DFT results

borophosphosilicate glass (Si28B6P4O75, B:P:Si = 3:2:14), reaction P=O + HCl → P(Cl)-OH of one molecule with one P=O bond, at one 1.45 Å bond picked for a low transition state, with the attacked P bonded to 4 O, and the double bond's O to 1 P, at the transition state; r²SCAN+rVV10 (remark: the glass is a bond-switching model; the highest of 2 saddles); Bader effective charge of the P being attacked: 3.73 e; Bader charge of the double-bond O: -1.40 e; partial charge (Bader) on the molecule's Cl: -0.68 e; QTAIM charge of the transferred H atom: 0.67 e
phosphosilicate glass (PSG) with P:Si = 1:8 (Si32P4O74 model), reaction P-O + CH3OH → P-OCH3 + H-O of one molecule with one P-O bond, in the product, at one 1.59 Å P–O bond picked for a low product, with the attacked P bonded to 4 O, and the leaving O to 2 P at 132° to the bond; r²SCAN+rVV10 (remark: the glass is a bond-switching model); Bader effective charge of the P being attacked: 3.79 e; q_Bader(leaving O): -1.46 e; partial charge (Bader) on the molecule's O: -1.36 e; QTAIM charge of the transferred H atom: 0.71 e